{"compound": "monolayer Pb2SeTe in the SnS structure, Pb and Se on top, Pb and Te at the bottom", "system": "coherent polarization switching at fixed lattice, s = path length over all atoms", "method": "r2SCAN+rVV10", "remark": "not checked against measurements", "energy at s = 0.06 Å relative to the initial state [meV per 4-atom cell]": 1.2, "energy at s = 0.12 Å relative to the initial state [meV per 4-atom cell]": 3.5, "energy at s = 0.19 Å relative to the initial state [meV per 4-atom cell]": 5.2, "energy at s = 0.25 Å relative to the initial state [meV per 4-atom cell]": 5.5, "energy at s = 0.32 Å relative to the initial state [meV per 4-atom cell]": 5.5, "energy at s = 0.39 Å relative to the initial state [meV per 4-atom cell]": 5.4}